Simulation summary

1. p(2×1)-O/Mo(110) (0.5 ML, threefold hollow), surface Mo atom (bonded to O and 10 Mo, and to N of the adsorbate; 1.1 Å below the adsorbate-free surface's top heavy atom) beside the adsorbed product of the step N2H4 → NHNH2* + H* (N2H4 dissociates at a bond to H), adsorption density 0.89 nm⁻²: PBEsol ΔSCF on r2SCAN+rVV10 geometries (remark: the product may have lower forms) Mo 3d5/2 core-electron binding energy (CEBE) from E<sub>F</sub> on a scale anchored to one measured line 228.02 eV, molybdenum 3d5/2 core-electron binding energy shift (ΔCEBE) from the same level in the substrate 0.12 eV